{"formula": "lithium lanthanum tungstate", "sg": "I-4", "xc": "DFT (PBE)", "remark": "doubtful: it includes the strain energy of another functional's geometry", "ΔE_f [eV per atom]": -2.51}
{"formula": "AlGaSe3", "sg": "Imma", "xc": "optB88-vdW", "ΔE_f [eV per atom]": -0.53}
{"formula": "ordered BeCdSe1.5Te0.5", "sg": "Pmm2", "xc": "DFT (PBE)", "ΔE_f [eV per atom]": -0.55}
{"formula": "mercurous nitrate", "sg": "R3m", "xc": "DFT (r2SCAN)", "ΔE_f [eV per atom]": -0.15}
{"formula": "WZrC", "sg": "Ima2", "xc": "PET-OMAD-S (machine-learned potential)", "ΔE_f [eV per atom]": 0.00}
{"formula": "CrGeO3", "sg": "R-3", "xc": "DFT (r2SCAN)", "ΔE_f [eV per atom]": -1.79}
{"formula": "Sc2SSeTe", "sg": "R3m", "xc": "DFT-LDA", "ΔE_f [eV per atom]": -1.66}
{"formula": "ordered Cs0.5K0.5Fe2As2", "sg": "Cmmm", "xc": "DFT (PBE)", "ΔE_f [eV per atom]": -0.28}